DFT results

1. gaseous ZnCl2(thf)⁺, doublet, cation of: dichloro(tetrahydrofuran)zinc: ωB97X-D3(BJ) energy of zero-point vibrations 3.321 eV
2. gaseous WF2Cl2⁺, doublet, cation of: dichlorodifluorotungsten: ωB97X-D3(BJ) energy of zero-point vibrations 0.206 eV, harmonic wavenumber of the lowest-frequency vibration 88 cm-1, highest harmonic frequency 786 cm-1
3. gaseous TiCl3(OAc)⁺, doublet, cation of: (acetato)trichlorotitanium: ωB97X-D3(BJ) energy of zero-point vibrations 1.522 eV
4. gaseous Ni(CO)3(py), name: tricarbonyl(pyridine)nickel: ωB97X-D3(BJ) energy of zero-point vibrations 3.138 eV
5. gaseous HfHF⁺, doublet, cation of: fluorohydridohafnium: ωB97X-D3(BJ) energy of zero-point vibrations 0.195 eV
6. gaseous Mo(C6H6)(CO)2⁺, doublet, cation of: (benzene)dicarbonylmolybdenum: ωB97X-D3(BJ) energy of zero-point vibrations 3.257 eV
7. gaseous SeH(iPr), name: hydrido(isopropyl)selenium: ωB97X-D3(BJ) energy of zero-point vibrations 2.791 eV
8. gaseous AsMe⁺, doublet, cation of: methylarsenic: ωB97X-D3(BJ) energy of zero-point vibrations 0.927 eV, harmonic wavenumber of the lowest-frequency vibration 513 cm-1, highest harmonic frequency 3145 cm-1
9. gaseous Sn(OH)(Me-amd)⁺, doublet, cation of: (N,N'-dimethylacetamidinato)(hydroxo)tin: ωB97X-D3(BJ) energy of zero-point vibrations 3.898 eV
10. gaseous Si(NMe2)4, name: tetrakis(dimethylamino)silane: ωB97X-D3(BJ) energy of zero-point vibrations 9.106 eV
11. gaseous P(SiH3)⁺, doublet, rearranged, cation of: (silyl)phosphorus: ωB97X-D3(BJ) energy of zero-point vibrations 0.657 eV, harmonic wavenumber of the lowest-frequency vibration 111 cm-1, highest harmonic frequency 2439 cm-1
12. gaseous MgCl(OSiMe3)⁻, doublet, anion of: chloro(trimethylsiloxo)magnesium: ωB97X-D3(BJ) energy of zero-point vibrations 3.164 eV